(100)-oriented Ag4Al3 surface in Immm, no. 71, t_film = 6.1 Å; HSE03 (remark: doubtful: it includes the strain energy of another functional's geometry); E_surf: 0.97 J/m^2
(110)-oriented VTaNbC3 surface in I4mm, no. 107, t_film = 8.7 Å; vdW-DF2 (remark: doubtful: it includes the strain energy of another functional's geometry); E_surf: 1.08 J/m^2
(010)-oriented LaYIrGa surface in Amm2, no. 38, t_film = 10.4 Å; r2SCAN+SOC; E_surf: 1.04 J/m^2
(110)-oriented Mg3PtAu2 surface in P4/mmm, no. 123, t_film = 9.0 Å; PET-MAD-S 1.6 (machine-learned potential); E_surf: 1.06 J/m^2
(110)-oriented ScHf3Pt2 surface in Pmc21, no. 26, t_film = 7.9 Å; BLYP (remark: doubtful: it includes the strain energy of another functional's geometry); E_surf: 1.47 J/m^2
(010)-oriented Y2PdAuAl4 surface in Amm2, no. 38, t_film = 6.5 Å; r2SCAN+rVV10; E_surf: 1.73 J/m^2
TiIr4Al5 in P4/mmm, (110) surface, 6.2 Å film; MACE-MPA-0 (machine-learned potential); E_surf: 1.89 J/m^2
(10-10)-oriented ZrPd2Sb surface in P63/mmc, no. 194, t_film = 3.8 Å; HSE06 (remark: doubtful: it includes the strain energy of another functional's geometry); E_surf: 1.61 J/m^2
(10-10)-oriented UPdIn surface in P-62m, no. 189, t_film = 6.2 Å; r2SCAN+SOC (remark: doubtful: it includes the strain energy of another functional's geometry); E_surf: 1.30 J/m^2
HoCu2Si2 in I4/mmm, (100) surface, 7.8 Å film; PBEsol; E_surf: 1.76 J/m^2
(110)-oriented ZrTa2Nb3 surface in P4/mmm, no. 123, t_film = 9.3 Å; PBEsol; E_surf: 2.19 J/m^2
YHfCu4 in P4/mmm, (101) surface, 9.3 Å film; PBEsol; E_surf: 1.91 J/m^2